At the HSE06-D3(BJ)//r2SCAN+rVV10 level, the reaction O-SiH2I* + OH → O-SiHI* + H2O (hydrogen abstraction by a radical; following O-H* + SiH2I2 → O-SiH2I* + HI; the grafted Si is bonded to one O of the surface) on α-cristobalite SiO2(101) with a single-silanol density of 4.9 nm⁻² (1.63 nm² surface cell) (remark: not checked against measurements; a lower path may exist; depends by tenths of an eV on whether the radical is hydrogen-bonded; depends on whether the radical takes a hydrogen bond; the saddle may be that of another motion) shows an activation barrier (from the adsorbed state) of 0.17 eV, a transition-state energy (relative to the separated reactants) of -0.16 eV, a reverse barrier (from the adsorbed products) of 1.72 eV and an overall barrier (largest rise from any state to a later one, desorption included) of 0.53 eV.
According to RPBE//r2SCAN+rVV10, the reaction Si2H6(g) → SiH3* + SiH3* (dissociative adsorption; the two halves go to the two atoms of one dimer) at whichever two nearby dimer atoms give the lowest path (bare Ge and bare Ge) on adsorbate-free Ge(001)-(2×1) strained biaxially by −3.0% in the surface plane (surface cell area 2.41 nm²) (remark: r2SCAN+rVV10 missed its lab check on barriers; a lower path may exist) has an activation barrier (from the adsorbed state) of 0.99 eV, a transition-state energy (relative to the separated reactants) of 1.22 eV, a reverse barrier of 2.18 eV and an overall barrier (largest rise from any state to a later one) of 1.22 eV.
At the r2SCAN+rVV10 level, the reaction RuO4 → RuO3* + O* (dissociative adsorption) on pristine Rh(111) surface (surface cell area 0.99 nm²) (remark: this method missed its lab check on barriers; a barrierless path may exist; r2SCAN+rVV10's magnetism here may be an artefact) shows an activation barrier (from the adsorbed state) of 0.61 eV, a transition-state energy (relative to the separated reactants) of -2.91 eV and a reverse barrier of 1.04 eV.
At the r2SCAN+rVV10 level, the etch step (*Si)2(*SiF)SiF → the surface without it + SiF2(g) (SiF2 leaving, with its neighbour's F; doped with As; As in place of a subsurface Si, two bonds from the site) on (2×1)-reconstructed Si(100) surface with each dimer atom capped by a single F (1.18 nm² supercell) (remark: this method missed its lab check on barriers; a state is metallic, and so sensitive to the k-mesh; for the first to leave a perfect terrace; for very heavy doping, and the dopant's effect is uncertain by about 0.1 eV; the saddle may be that of another motion) shows an activation barrier of 3.92 eV, a reverse barrier (from an intermediate) of 1.01 eV and an overall barrier (largest rise from any state to a later one, desorption included) of 4.32 eV.
According to HSE06-D3(BJ)//r2SCAN+rVV10, the ligand transfer F* + TiCl4 → Cl* + TiFCl3, which hands Cl to a top Hf atom (originally bonded to 5 F and 3 O; already with 2 Cl in place of as many F; already 2.8 Å from its original site) on fluorinated monoclinic HfO2(-111), with 18.3 F per nm² (1.31 nm² cell) (remark: r2SCAN+rVV10 missed its lab check on barriers; a higher saddle may lie on the way; a ligand has nearly transferred in the adsorbed state; a lower path may exist; the barrier may be largely the molecule's release from another site; the starting surface has a lower form; the surface is metastable, as it has a lower form) has an activation barrier (from the adsorbed state) of 1.54 eV.
According to RPBE//r2SCAN+rVV10, the etch step *Ga + *OH + HBr(g) → *Ga-Br + H2O(g) (HBr turning OH into H2O) on hydroxylated β-Ga2O3(010) with 5.8 terminal and 5.8 bridging OH per nm² (1.37 nm² supercell) (remark: not checked against measurements; a barrierless path may exist; a higher saddle may lie on the way; the saddle covers only a later part of the step) has an activation barrier (from the start of the path) of 0.28 eV and a transition-state energy (relative to the separated reactants) of -0.31 eV.
At the ωB97M-V//r2SCAN+rVV10 level, the ligand transfer F* + Ga(CH3)3 → CH3* + GaF(CH3)2, which hands CH3 to a top Zr atom (originally bonded to 5 F and 3 O) on fluorinated monoclinic ZrO2(-111), with 18.0 F per nm² (1.33 nm² cell) (remark: r2SCAN+rVV10 missed its lab check on barriers; a lower path may exist; the starting site has a lower form; the surface is metastable, as it has a lower form) shows an activation barrier (from the adsorbed state) of 0.66 eV, a transition-state energy (relative to the separated reactants) of 0.08 eV and a reverse barrier (from the adsorbed products) of 0.54 eV.
At the r2SCAN+rVV10 level, the reaction O-H* + O-Ti(OMe)3* → (O)2Ti(OMe)2* + MeOH (later ligand exchange; following O-H* + Ti(OMe)4 → O-Ti(OMe)3* + MeOH; the grafted Ti is bonded to one O and one OH of the surface) on hydroxylated (001) surface of anatase TiO2, bearing 4.7 terminal OH groups per square nanometre (surface cell area 1.28 nm²) (remark: this method missed its lab check on barriers; may be largely strain) shows an activation barrier of 0.65 eV and a reverse barrier (from the adsorbed products) of 0.03 eV.
According to rev-vdW-DF2 on r2SCAN+rVV10 geometries, the reaction Si-N + H2S → Si-SH + H-N of one molecule with one Si-N bond in vitreous Si2N2O (for the bond with the lowest-energy transition state found) (remark: barely checked against measurements; a learned potential made the glass; probably about 0.2 eV too low, to judge by coupled cluster on molecules; the attacked bond doesn't fully break) has an activation barrier (from the molecule's lowest state beside the bond) of 0.79 eV.
At the ωB97M-V//r2SCAN+rVV10 level, the reaction O-H* + Ti(NMe2)4 → O-Ti(NMe2)3* + HNMe2 (first ligand exchange) on (0001) face of 4H-SiC with one OH bound to each top Si atom (surface cell area 0.98 nm²) (remark: r2SCAN+rVV10 missed its lab check on barriers; on the hexagonally stacked one of this polytype's two terraces) shows an activation barrier (from the adsorbed state) of 0.33 eV, a transition-state energy (relative to the separated reactants) of -0.49 eV and a reverse barrier (from the adsorbed products) of 0.35 eV.
At the r2SCAN on r2SCAN+rVV10 geometries level, the reaction Si-O + HF → Si-F + H-O of one molecule with one Si-O bond in vitreous La2Si2O7 (for the bond with the lowest-energy transition state found) (remark: barely checked against measurements; a learned potential made the glass; probably about 0.2 eV too low, to judge by coupled cluster on molecules; the search is unsure in glasses with a metal; the molecule may have easier ways to react; the attacked bond doesn't fully break; includes the molecule's move from another atom, where it may react more easily) shows an activation barrier (from the molecule's lowest state beside the bond) of 0.02 eV.
At the HSE06-D3(BJ)//r2SCAN+rVV10 level, the etch step (*C)3CF + F(g) → (*C)2CF2 + *C• (F• breaking the C-C back bond) on diamond(111) with a full monolayer of F on the top C atoms, one each (surface unit cell of 0.88 nm²) (remark: this method missed its lab check on barriers; semilocal DFT tends to lower or remove radicals' barriers) shows an activation barrier (from the adsorbed state) of 6.12 eV and a transition-state energy (relative to the separated reactants) of 6.09 eV.